Computed values

Compound & Symmetry & Theory & Result \\
\hline
HfWCr & Imma & DFT-r2SCAN & largest spin moment within a sphere 1.10 μB; mean spin splitting in the top 1 eV of filled states 0.146 eV; mean spin splitting in the bottom 1 eV of empty states 0.089 eV; largest spin polarisation of a current 10 % \\
Y2Pt2Al & C2/c & DFT-r2SCAN & plasma frequency 3.13 eV; rms Fermi velocity 3.42 ×10⁵ m/s; resistivity times mean free path 18.8 ×10⁻¹⁶ Ω m²; lowest plasma frequency 2.51 eV; highest plasma frequency 3.72 eV; resistivity times mean free path along best axis 14.3 ×10⁻¹⁶ Ω m² \\